Compound & Symmetry & Case & Functional & Enthalpy with the Cm phase taken as zero [meV per atom] \\
\hline
akimotoite (magnesium metasilicate) & R$\bar{3}$ & under an applied pressure of 2.5 GPa & DFT-r2SCAN & -276.4 \\